First-principles data

CdZnSe2 in Pmn2_1, orthorhombic, (100) facet, 6.2 Å thin film / rev-vdW-DF2 (remark: doubtful: it includes the strain energy of another functional's geometry) / surface energy 0.4 J/m2
IrInO4 in I4_1md, tetragonal, (110) facet, 7.0 Å thin film / r2SCAN / surface energy 1.4 J/m2
Co2Cu2Al in R-3m, rhombohedral, (10-11) facet, 6.6 Å thin film / r2SCAN (remark: doubtful) / surface energy 1.3 J/m2
PdAu4In in C2/m, monoclinic, (100) facet, 4.3 Å thin film / PET-MAD-S 1.6 (machine-learned potential) / surface energy 1.1 J/m2
Ni2Cu2Al3 in R3m, rhombohedral, (11-20) facet, 4.0 Å thin film / HSE06 (remark: doubtful: it includes the strain energy of another functional's geometry) / surface energy 1.5 J/m2
MgAg2TiS4 in I-4, (100) surface, 14.1 Å film / BEEF-vdW (remark: doubtful: it includes the strain energy of another functional's geometry) / surface energy 0.5 J/m2
Cu2SiSe3 in Cc, monoclinic, (010) facet, 17.4 Å thin film / PBEsol / surface energy 0.4 J/m2
TiNb2Mo3 in P4/mmm, tetragonal, (110) facet, 4.5 Å thin film / HSE03 (remark: doubtful: it includes the strain energy of another functional's geometry) / surface energy 2.7 J/m2
WSb2S in C2/m, monoclinic, (110) facet, 9.4 Å thin film / HSE06 (remark: doubtful: it includes the strain energy of another functional's geometry) / surface energy 0.9 J/m2
SrAg2Zn2 in P4/nmm, (100) surface, 8.9 Å film / HSE06 (remark: doubtful: it includes the strain energy of another functional's geometry) / surface energy 0.7 J/m2
Ba3Sr in Cmcm, orthorhombic, (001) facet, 10.3 Å thin film / PET-OMAD-S (machine-learned potential) / surface energy 0.2 J/m2
BaAu2SnSb in I-4m2, tetragonal, (100) facet, 4.7 Å thin film / r2SCAN / surface energy 0.6 J/m2
L21 ErAg2In, (110) facet, 9.7 Å thin film / PBEsol / surface energy 1.0 J/m2
Zr6Ti12O in R-3m, (11-20) surface, 9.0 Å film / PBEsol / surface energy 1.9 J/m2
VO2 (vanadium(IV) oxide) in Cmcm, orthorhombic, (110) facet, 4.7 Å thin film / PBEsol+SOC (remark: doubtful: it includes the strain energy of another functional's geometry) / surface energy 0.5 J/m2
Rh2Sb in Pnma, orthorhombic, (100) facet, 8.5 Å thin film / PET-OMat-S (machine-learned potential) / surface energy 1.1 J/m2
MgNi2Si2 in I4/mmm, tetragonal, (100) facet, 11.4 Å thin film / r2SCAN / surface energy 1.5 J/m2
LaAgCu in C2/m, monoclinic, (001) facet, 11.5 Å thin film / PET-OMAD-S (machine-learned potential) / surface energy 1.0 J/m2
Sc2Ag3Ga2 in Cmmm, (100) surface, 10.3 Å film / HISS (remark: doubtful: it includes the strain energy of another functional's geometry) / surface energy 1.1 J/m2
Ba2CuZn in P6_3/mmc, hexagonal, (10-10) facet, 11.6 Å thin film / PET-OMat-S (machine-learned potential) / surface energy 0.4 J/m2
HfTaGe in I4/mmm, tetragonal, (001) facet, 14.6 Å thin film / r2SCAN+D3(BJ)-ATM / surface energy 2.1 J/m2
Be2HgZnSe4 in Cm, monoclinic, (010) facet, 7.7 Å thin film / PBEsol / surface energy 0.3 J/m2
Mg2Si (dimagnesium silicide) in P-62m, hexagonal, (10-10) facet, 12.2 Å thin film / rev-vdW-DF2 (remark: doubtful: it includes the strain energy of another functional's geometry) / surface energy 1.0 J/m2
MnGaB in Cmmm, orthorhombic, (110) facet, 11.1 Å thin film / r2SCAN (remark: doubtful: the reference from which the result counts may be unsound) / surface energy 1.7 J/m2
TiNb2 in Cmcm, orthorhombic, (001) facet, 7.1 Å thin film / PBEsol / surface energy 2.1 J/m2
Y2GaSi2 in Immm, (100) surface, 4.0 Å film / HSE06 (remark: doubtful: it includes the strain energy of another functional's geometry) / surface energy 1.3 J/m2
YScTe3 in P2_1/m, monoclinic, (010) facet, 4.2 Å thin film / HSE06 / surface energy 0.4 J/m2
In4P3As in R3m, rhombohedral, (11-20) facet, 4.2 Å thin film / HSE06 / surface energy 0.5 J/m2
Cd2GeSe4 in I-42m, tetragonal, (101) facet, 21.0 Å thin film / r2SCAN / surface energy 0.3 J/m2
ZrPd5Zn4 in P4/mmm, tetragonal, (110) facet, 8.5 Å thin film / PBEsol / surface energy 1.6 J/m2
Ca3Ir2Zn3 in Cmcm, orthorhombic, (001) facet, 7.4 Å thin film / MACE-MPA-0 (machine-learned potential) / surface energy 0.7 J/m2
ZrIr2Si in Cmcm, (001) surface, 6.9 Å film / vdW-DF (remark: doubtful: it includes the strain energy of another functional's geometry) / surface energy 2.9 J/m2